Simulation summary

HSE06 predicts that Ti substituting for Nb (14-fold site) in Nb3GaC in Cmcm (1 in 18) has a density of states within about 0.4 eV of the Fermi energy of 0.350 states/eV per atom.
PBEsol predicts that Zr substituting for Y in LaYOs4 in F-43m (1 in 4) has a density of states within about 0.4 eV of the Fermi energy of 1.051 states/eV per atom.
r2SCAN+D3(BJ)-ATM gives a neutral tin vacancy defect (site 4 of 8) in Au3Cu4InSn8 in P3m1 (cell size N_atoms = 48) a density of states within about 0.4 eV of the Fermi energy of 0.389 states/eV per atom.
HSE12 gives a cadmium-for-magnesium substitution (13-fold site) in Mg3Sc4Cu in P4/mmm (sublattice concentration 1/12) a density of states within about 0.4 eV of the Fermi energy of 0.511 states/eV per atom.
MS0 gives a neutral palladium-on-hafnium antisite defect in HfFePdAl in I-4m2 (cell size N_atoms = 32) a density of states within about 0.4 eV of the Fermi energy of 0.414 states/eV per atom, a total spin magnetic moment of the cell of 0.000 μB and a maximum local spin moment of 2.187 μB.
HSEsol gives a calcium-for-magnesium substitution (4-fold site) in β′-Mg9Si5 (sublattice concentration 1/18) a density of states within about 0.4 eV of the Fermi energy of 0.045 states/eV per atom.
HISS predicts that CoBiS2 in C2/m has a density of states within about 0.4 eV of the Fermi energy of 0.118 states/eV per atom.
r2SCAN+SOC predicts that a neutral Mg-on-Zr antisite (12-fold site) in MgZr6Bi2 in P31m (27-atom cell) has a density of states within about 0.4 eV of the Fermi energy of 0.736 states/eV per atom.
PBEsol predicts that a neutral germanium-on-platinum antisite defect (site 2 of 5) in Mg3Pt12Ge in P4/mmm (cell size N_atoms = 32) has a density of states within about 0.4 eV of the Fermi energy of 0.636 states/eV per atom.
PBEsol predicts that a neutral nickel vacancy defect in Ni3Bi2Se2 in I213 (cell size N_atoms = 28) has a density of states within about 0.4 eV of the Fermi energy of 0.413 states/eV per atom.
HISS predicts that a gallium-for-germanium substitution (site 1 of 3) in La2Ni3AlGe4 in P-4m2 (with 25% gallium) has a density of states within about 0.4 eV of the Fermi energy of 0.316 states/eV per atom.
HSE06 gives a neutral gallium vacancy defect in Sc2AgGa in P4/mmm (cell size N_atoms = 32) a density of states within about 0.4 eV of the Fermi energy of 0.522 states/eV per atom.